{"compound": "rhombohedral MgZnSe₂", "space_group": "No. 160", "system": "(112̄0) slab, 10.2 Å film", "method": "GGA-PBEsol", "average nearest-neighbour interatomic distance [Å]": 2.442, "slab thickness between the outermost nuclei [Å]": 8.673, "closest atom–atom distance [Å]": 2.368}
{"compound": "Mo3Se4", "space_group": "R-3m", "system": "sheet, 1 layer", "method": "PBE+D3(BJ)", "average nearest-neighbour interatomic distance [Å]": 2.535, "thickness between the outermost atoms [Å]": 11.37, "unit-cell edge length a [Å]": 3.124}
{"compound": "monoclinic TiGeSi", "space_group": "No. 15", "system": "(001) slab, 4.3 Å film", "method": "GGA-PBEsol", "average nearest-neighbour interatomic distance [Å]": 2.516, "slab thickness between the outermost nuclei [Å]": 2.415, "closest atom–atom distance [Å]": 2.412}
{"compound": "hcp Tc", "system": "(101̄0) slab, 4.7 Å film", "method": "GGA-PBEsol", "average nearest-neighbour interatomic distance [Å]": 2.575, "slab thickness between the outermost nuclei [Å]": 2.886, "closest atom–atom distance [Å]": 2.575}
{"compound": "rhombohedral Si₃C", "space_group": "No. 160", "system": "(112̄0) slab, 9.9 Å film", "method": "GGA-PBEsol", "average nearest-neighbour interatomic distance [Å]": 2.000, "slab thickness between the outermost nuclei [Å]": 9.893, "closest atom–atom distance [Å]": 1.829}
{"compound": "monoclinic RbBSe₃", "space_group": "No. 14", "system": "(001) slab, 5.9 Å film", "method": "r²SCAN", "average nearest-neighbour interatomic distance [Å]": 2.282, "slab thickness between the outermost nuclei [Å]": 7.242, "closest atom–atom distance [Å]": 1.888}
{"compound": "Hg2SeTe", "space_group": "R3m", "system": "(11-20) surface, 9.1 Å film", "method": "r²SCAN", "average nearest-neighbour interatomic distance [Å]": 2.659, "slab thickness between the outermost nuclei [Å]": 7.603, "closest atom–atom distance [Å]": 2.603}
{"compound": "zinc-blende GaAs", "space_group": "No. 216", "system": "(110) slab, 4.1 Å film", "method": "GGA-PBE", "average nearest-neighbour interatomic distance [Å]": 2.438, "slab thickness between the outermost nuclei [Å]": 2.544, "closest atom–atom distance [Å]": 2.438}
{"compound": "rock-salt RbCl", "space_group": "Fm-3m", "system": "(001) surface, 10.0 Å film", "method": "r²SCAN", "average nearest-neighbour interatomic distance [Å]": 3.284, "slab thickness between the outermost nuclei [Å]": 6.578, "closest atom–atom distance [Å]": 3.279}
{"compound": "tetragonal Ti₂MnCo", "space_group": "No. 123", "system": "(110) slab, 6.2 Å film", "method": "GGA-PBEsol", "remark": "doubtful", "average nearest-neighbour interatomic distance [Å]": 2.477, "slab thickness between the outermost nuclei [Å]": 4.144, "closest atom–atom distance [Å]": 2.416}
{"compound": "trigonal LiAuSn₂", "space_group": "No. 164", "system": "(101̄0) slab, 14.9 Å film", "method": "DFT-LDA", "average nearest-neighbour interatomic distance [Å]": 2.650, "slab thickness between the outermost nuclei [Å]": 12.45, "closest atom–atom distance [Å]": 2.557}
{"compound": "monoclinic InAlGa₂P₄", "space_group": "No. 8", "system": "(010) slab, 4.0 Å film", "method": "GGA-PBE", "average nearest-neighbour interatomic distance [Å]": 2.336, "slab thickness between the outermost nuclei [Å]": 2.746, "closest atom–atom distance [Å]": 2.310}